MoO3-II by r2SCAN meta-GGA → ρ 4.60 g/cm^3, energy relative to competing phases 28 meV/atom, cohesive energy 5.58 eV atom⁻¹ [observed: MoO3 (rhombic, Pnma): density 4.7 g/cm³, cohesive energy 5.5367 eV per atom (0 K)]
tetragonal TlAuS2 in I-42d by r2SCAN meta-GGA → ρ 7.56 g/cm^3, energy relative to competing phases 193 meV/atom, density of states at the Fermi level 0.03 per eV per atom
HgGaAlTe4 in I-4 by r²SCAN+rVV10 → ρ 5.98 g/cm^3, cohesive energy 2.90 eV atom⁻¹
monoclinic ZnMoO4 in P2/c by r²SCAN+D4 → ρ 5.78 g/cm^3, energy relative to competing phases -42 meV/atom [observed: ZnMoO4 (P-1): density 4.34 g/cm³]
trigonal LaW3O9 in P-3m1 by r2SCAN meta-GGA → ρ 7.97 g/cm^3, energy relative to competing phases 17 meV/atom, cohesive energy 6.70 eV atom⁻¹, density of states at the Fermi level 0.21 per eV per atom
Y2Be9Al8 in R-3m by r2SCAN meta-GGA → ρ 3.07 g/cm^3, cohesive energy 3.80 eV atom⁻¹, density of states at the Fermi level 0.409 per eV per atom
Al(SCN)S in P21/m by DFT-LDA → ρ 2.37 g/cm^3
orthorhombic Nb2Pt in Cmmm by r2SCAN meta-GGA → ρ 12.37 g/cm^3, energy relative to competing phases 13 meV/atom, cohesive energy 6.71 eV atom⁻¹, density of states at the Fermi level 0.75 per eV per atom
NaSc4Se5 in R3m by DFT (PBEsol) → ρ 4.76 g/cm^3, density of states at the Fermi level 0.51 per eV per atom
orthorhombic La3AlP in Cmcm by r2SCAN meta-GGA → ρ 4.87 g/cm^3, energy relative to competing phases 99 meV/atom, cohesive energy 4.59 eV atom⁻¹, density of states at the Fermi level 0.77 per eV per atom
orthorhombic NaTaWB6 in Pbam by r2SCAN meta-GGA → ρ 8.64 g/cm^3, energy relative to competing phases 93 meV/atom, cohesive energy 6.34 eV atom⁻¹, density of states at the Fermi level 0.16 per eV per atom
orthorhombic LiAlP2S6 in Fdd2 by r2SCAN meta-GGA → ρ 2.19 g/cm^3, energy relative to competing phases 6 meV/atom, cohesive energy 3.73 eV atom⁻¹
CoTe2 in Pnnm by DFT-LDA → ρ 8.49 g/cm^3, density of states at the Fermi level 0.89 per eV per atom [observed: density 8 g/cm³ (marcasite, from X-ray cell)]
hexagonal La2O2S in P-3m1 by r2SCAN meta-GGA → ρ 5.72 g/cm^3, energy relative to competing phases -121 meV/atom, cohesive energy 6.75 eV atom⁻¹ [observed: density 5.81 g/cm³ (hexagonal)]
NiH in Fm-3m by r2SCAN meta-GGA → ρ 7.96 g/cm^3, energy relative to competing phases 5 meV/atom, cohesive energy 3.50 eV atom⁻¹, density of states at the Fermi level 0.37 per eV per atom
rhombohedral Hg3ZrTe2Br6 in R-3m by r²SCAN+rVV10 → ρ 5.86 g/cm^3, energy relative to competing phases -18 meV/atom, cohesive energy 2.76 eV atom⁻¹